Computed values

With r²SCAN+rVV10 and r²SCAN, we obtain for trigonal ordered W0.5Mo0.5Te1.5Se0.5 (space group #156) a largest shear thickness coupling k2 of 0.0 %, a largest clamped film e31f of 0.02 C/m² and a largest harvesting figure of 0 GPa.
With DFT (r2SCAN), we obtain for orthorhombic Ag5PS4Cl2 (space group #38) a largest shear thickness coupling k2 of 16.2 %, a largest clamped film e31f of 0.51 C/m² and a largest harvesting figure of 2.8 GPa.
Calculations on Sr2ZnSbAs (space group Cmc21) with r²SCAN+rVV10 and r²SCAN yield a largest shear thickness coupling k2 of 9.0 %, a largest clamped film e31f of 0.83 C/m² and a largest harvesting figure of 4.4 GPa.
With DFT (r2SCAN), we obtain for cubic ReTeS (space group #216) a largest shear thickness coupling k2 of 0.1 %, a largest clamped film e31f of 0.07 C/m² and a largest harvesting figure of 0.03 GPa.
Calculations on tetragonal Al2CuAgTe4 (space group #121) with r²SCAN+rVV10 and r²SCAN yield a largest shear thickness coupling k2 of 0.0 %, a largest clamped film e31f of 0.02 C/m² and a largest harvesting figure of 0 GPa.
Calculations on Y2VO4(AsO4) (space group I-4m2) with DFT (r2SCAN) yield a largest shear thickness coupling k2 of 0.5 %, a largest clamped film e31f of 0.20 C/m² and a largest harvesting figure of 0.44 GPa.
Calculations on NaLa(CO3)2 (space group Pmc21) with DFT (r2SCAN) yield a largest shear thickness coupling k2 of 0.5 %, a largest clamped film e31f of 0.21 C/m² and a largest harvesting figure of 0.66 GPa.
Calculations on Zn2Ge2As3P (space group C2) with DFT (r2SCAN) yield a largest shear thickness coupling k2 of 0.2 %, a largest clamped film e31f of 0.16 C/m² and a largest harvesting figure of 0.2 GPa.